Simulation summary

Compound	Functional	Result
4H polytype of SiC containing 10^18.35 Al dopant atoms/cm³ after growth at 1700 °C with anion share 1	HSE06 defect energies in mass action	log10 hole carrier concentration (cm-3) 17.30; decimal logarithm of the compensation charge density in cm⁻³ 12.72; dopant supersaturation -0.955 eV
ZnTe, doped with 10^17.65 cm⁻³ Li, grown at 680 °C with anion share 1	HSE (33% exact exchange) defect energies with mass action	log10 hole carrier concentration (cm-3) 17.58; log10 of the solubility limit in cm⁻³ 19.60; dopant supersaturation -0.590 eV